## tetragonal Hg5S3Se2 (I-4m2, tetragonal)
Stillinger-Weber (force field) results
elastic stiffness constant C44: 26.29 GPa
ν_VRH: 0.341
isotropic aggregate V_P: 3.367 km/s
polycrystalline shear wave velocity: 1.655 km/s
θ_D from the mean sound velocity: 186.1 K

## rhombohedral Cu2NiAg (R3m, rhombohedral)
EAM (force field) results
elastic stiffness constant C44: 26.19 GPa
ν_VRH: 0.388
isotropic aggregate V_P: 4.114 km/s
polycrystalline shear wave velocity: 1.758 km/s
θ_D from the mean sound velocity: 249.3 K

## TiNbRu2 (P4/mmm)
MACE-MPA-0 (machine-learned potential) results
elastic stiffness constant C44: 57.52 GPa
ν_VRH: 0.352
isotropic aggregate V_P: 5.840 km/s
polycrystalline shear wave velocity: 2.789 km/s
θ_D from the mean sound velocity: 376.4 K

## trigonal HfZrGeO6 (P3m1, trigonal)
CHGNet 0.3.0 (machine-learned potential) results
elastic stiffness constant C44: 145.1 GPa
ν_VRH: 0.374
isotropic aggregate V_P: 6.599 km/s
polycrystalline shear wave velocity: 2.957 km/s
θ_D from the mean sound velocity: 452.0 K

## Cd2Zn3Se3Te2 (R3m)
Stillinger-Weber (force field) results
elastic stiffness constant C44: 23.25 GPa
ν_VRH: 0.307
isotropic aggregate V_P: 4.100 km/s
polycrystalline shear wave velocity: 2.162 km/s
θ_D from the mean sound velocity: 240.4 K

## Hg4SSe2Te (P3m1)
GGA-PBEsol results
elastic stiffness constant C44: 11.00 GPa
ν_VRH: 0.378
isotropic aggregate V_P: 2.906 km/s
polycrystalline shear wave velocity: 1.288 km/s
θ_D from the mean sound velocity: 139.2 K

## rhombohedral Ti3VWC5 (R3m, rhombohedral)
PET-OMAD-S (machine-learned potential) results
elastic stiffness constant C44: 185.9 GPa
ν_VRH: 0.257
isotropic aggregate V_P: 8.073 km/s
polycrystalline shear wave velocity: 4.620 km/s
θ_D from the mean sound velocity: 716.1 K

## ZnPt2In3 (R3m)
PET-OMat-S (machine-learned potential) results
elastic stiffness constant C44: 12.18 GPa
ν_VRH: 0.420
isotropic aggregate V_P: 3.247 km/s
polycrystalline shear wave velocity: 1.208 km/s
θ_D from the mean sound velocity: 146.8 K

## rhombohedral MgZn5S6 (R3, rhombohedral)
MACE-MPA-0 (machine-learned potential) results
elastic stiffness constant C44: 25.21 GPa

## Al
GGA-PBE results
elastic stiffness constant C44: 39.83 GPa
observed: C44 = 28.3 GPa (fcc, single crystal)

## tetragonal PbFe2SnO6 (P4/mmm, tetragonal)
PET-OMat-S (machine-learned potential) results
elastic stiffness constant C44: 73.91 GPa

## hexagonal ZrNbB4 (P6/mmm, hexagonal)
PET-OMAD-S (machine-learned potential) results
elastic stiffness constant C44: 229.6 GPa
ν_VRH: 0.162
isotropic aggregate V_P: 8.638 km/s
polycrystalline shear wave velocity: 5.486 km/s
θ_D from the mean sound velocity: 846.9 K